Simulation summary

crystal  symmetry  case  functional  remark  avg. transverse strain εT [%]
ScInAl2N4  P3m1  -2% uniaxial strain along [0001]  PBEsol  -  0.618
AgPdK5O2  P4/mmm, no. 123  -1% strain applied along the [001] axis  HSE06  -  0.175
famatinite-type In0.75Ga0.25As  -  -3% strain applied along the [001] axis  r2SCAN  -  1.071
AlRh2Ta  P4/mmm, no. 123  -1% strain applied along the [110] axis  r2SCAN  -  0.341
WVCN  P3m1, no. 156  -1.6% strain applied along the [1-100] axis  r2SCAN  -  0.409
Al3PtFe2  P4/mmm, no. 123  +1% strain applied along the [100] axis  r2SCAN  doubtful: the k-mesh, or the interpolation on it, may be too coarse  -0.484
TiNi  P31m, no. 157  -2% strain applied along the [0001] axis  PBEsol  -  0.798
In3NiAg12  P4/mmm, no. 123  -1.2% strain applied along the [001] axis  r2SCAN  -  0.543
LuY3La2O9  P3m1, no. 156  -1.2% strain applied along the [0001] axis  r2SCAN  -  0.315
1T-VTe2  P-3m1  +1% uniaxial strain along [0001]  rev-vdW-DF2  -  -0.222